Simulation summary

According to DFT (PBEsol), PZT 50/50 (Pb2ZrTiO6) (Pmm2) has a longest Zr–X distance (X = first-shell neighbor) of 2.311 Å.

According to PBE+D3(BJ), zirconium(IV) chloride (ZrCl4) (P2/c) (-1.2% biaxial strain in the (010) plane) has a longest Zr–X distance (X = first-shell neighbor) of 2.681 Å and a strain component in the direction normal to (010) of 0.943 %.

According to DFT (PBE), Zr2NiP (zirconium nickel phosphide) (P21/m) (+0.8% biaxial strain in the (001) plane) has a longest Zr–X distance (X = first-shell neighbor) of 2.870 Å and a strain component in the direction normal to (001) of -0.701 %.

According to DFT (PBE), Zr3Ge3N8 (Imm2) (+2% uniaxial strain along [001]) has a longest Zr–X distance (X = first-shell neighbor) of 2.312 Å and a mean lateral strain ε_lat of -0.533 %.

At the DFT (PBE) level, polar orthorhombic zirconium dioxide (-3% uniaxial strain along [010]) shows a longest Zr–X distance (X = first-shell neighbor) of 2.290 Å and a mean lateral strain ε_lat of 0.872 %.

At the DFT (PBEsol) level, HfZr2TiO8 (hafnium zirconium titanium oxide) (Pm) (+2.4% uniaxial strain along [100]) shows a longest Zr–X distance (X = first-shell neighbor) of 2.117 Å and a mean lateral strain ε_lat of -1.046 %.

According to DFT (PBEsol), HfZr5N6 (hafnium zirconium nitride) (C2/m) (+0.5% uniaxial strain along [010]) has a longest Zr–X distance (X = first-shell neighbor) of 2.306 Å and a mean lateral strain ε_lat of -0.138 %.

At the DFT (PBEsol) level, Zr5CN4 (C2/m) (+3% biaxial strain in the (001) plane) shows a longest Zr–X distance (X = first-shell neighbor) of 2.378 Å and a strain component in the direction normal to (001) of -1.615 %.

According to rVV10, ZrPtS4 (zirconium platinum sulfide) (C2/m) (+0.8% uniaxial strain along [001]) has a longest Zr–X distance (X = first-shell neighbor) of 2.605 Å and a mean lateral strain ε_lat of -0.219 %.

According to DFT (PBEsol), ZrPtSi4 (zirconium platinum silicide) (Amm2) has a longest Zr–X distance (X = first-shell neighbor) of 2.822 Å.

At the PBE+D3(BJ) level, HfZrS2Se2 (Pm) (+1.6% uniaxial strain along [010]) shows a longest Zr–X distance (X = first-shell neighbor) of 2.700 Å and a mean lateral strain ε_lat of -0.296 %.

According to DFT (PBEsol), ZrTi3Si3Ge (Pm) (-1.6% biaxial strain in the (001) plane) has a longest Zr–X distance (X = first-shell neighbor) of 2.924 Å and a strain component in the direction normal to (001) of 1.494 %.